DFT results

When rhombohedral Ni3SeO5 (R3) is calculated with TASK, the net moment is 0.67 μB per atom.
When hexagonal SrPdSb (P63/mmc) is calculated with r2SCAN, the resistivity from phonons at 300 K (in the basal plane) is 22.59 μΩ cm, the resistivity from phonons at 300 K (along c) is 367.5 μΩ cm, the electron-phonon coupling constant λ is 0.501 and the electrons' mean free path at 300 K is 5.643 nm.
When orthorhombic Nb3C (Immm) is calculated with SCAN+rVV10, the density of states within about 0.2 eV of the Fermi level is 0.633 states/eV per atom and the mean Fermi velocity is 3.595 10⁵ m/s.
When tetragonal Ca8Cu3Ag (P422) is calculated with r2SCAN (remark: without LO-TO splitting), the top optical phonon is 193 cm⁻¹.
When hexagonal ScTe (P63/mmc) is calculated with HSE06 (remark: without LO-TO splitting), the top optical phonon is 225 cm⁻¹.
We ran PET-OMat-S (machine-learned potential) on SnGe4 (Imma) and found that its lowest optical phonon at the zone centre (negative if imaginary) is 46.08 cm⁻¹.
We ran PBEsol on orthorhombic MnPtNi4 (Cmmm) and found that its longitudinal speed of sound in a polycrystal is 5.561 km/s, its transverse speed of sound in a polycrystal is 3.010 km/s and its elastic Debye temperature is 442.3 K.
When tetragonal HfTiMnRu (P4mm) is calculated with r2SCAN, the density of states within about 0.2 eV of the Fermi level is 0.548 states/eV per atom, the mean Fermi velocity is 4.413 10⁵ m/s, the spin polarisation near the Fermi level is -59.44 % and the largest spin moment on one atom is 1.561 μB.
When rhombohedral Ca2ScBiO6 (R-3) is calculated with PBEsol, the lowest optical phonon at the zone centre (negative if imaginary) is 108.4 cm⁻¹, the mean electronic relative permittivity is 4.885, the long-wavelength refractive index (mean over directions) is 2.210 and the birefringence (extraordinary less ordinary index) is 0.036.
When orthorhombic Mg3Y6Al2In (Immm) is calculated with PET-OMat-S (machine-learned potential), the energy of formation is -0.32 eV per atom.
When monoclinic YGaAl2N4 (Cm) is calculated with vdW-DF-C09, the hole mass (harmonic mean over directions) is 1.696 m_e.
When trigonal LiCaZnF6 (P312) (at the lattice parameters of LiSrZnF6) is calculated with HSE06 (remark: without LO-TO splitting), the top optical phonon is 407 cm⁻¹.
We ran PET-OMAD-S (machine-learned potential) on cubic Ga4Bi3Sb (P-43m) and found that its shear modulus (Hill average) is 18.48 GPa, its Young's modulus (Hill average) is 48.32 GPa, its highest zone-centre vibration of the computed cell is 190.3 cm⁻¹, its energy of mixing from GaSb and GaBi in the F-43m structure is 4.834 meV/atom, its Poisson's ratio (Hill average) is 0.308 and its longitudinal speed of sound in a polycrystal is 3.102 km/s.
When orthorhombic MnCoNi4 (Pmm2) (at 20 GPa) is calculated with PBEsol+SOC, the net moment is 0.97 μB per atom.
When ScZrRuCo (P4mm) (-2.4% biaxial strain in the (100) plane) is calculated with r2SCAN, the lowest optical phonon at the zone centre (negative if imaginary) is 120.3 cm⁻¹.
We ran PBEsol+DMFT on TiRuO3 (R-3) and found that its largest lasting moment of a d shell in the paramagnet is 0.042 μB and its largest instantaneous moment of a d shell is 1.141 μB.